gaseous B(OEt)3, name: triethoxyborane (TEB) by binary-encounter-Bethe (BEB) theory on Hartree-Fock orbitals with an ωB97M-V threshold (remark: not checked against measurements) -> total electron-impact ionization cross section Q_ion(12 eV) 0.332 Å², total electron-impact ionization cross section Q_ion(15 eV) 1.59 Å², total electron-impact ionization cross section Q_ion(20 eV) 5.76 Å², total electron-impact ionization cross section Q_ion(30 eV) 12.9 Å², total electron-impact ionization cross section Q_ion(50 eV) 19.5 Å², total electron-impact ionization cross section Q_ion(70 eV) 21.4 Å²
wurtzite gallium nitride in P6₃mc, no. 186, complex formed by germanium substituting for gallium and a vacant gallium site, charge 0, spin 1, about C1 symmetry, nucleus: N with 3 Ga at 1.92 to 1.93 Å, 3.6 Å from the atom with the most spin by HSE06 -> p-projected spin magnetization within the atom's PAW sphere 0.536 electrons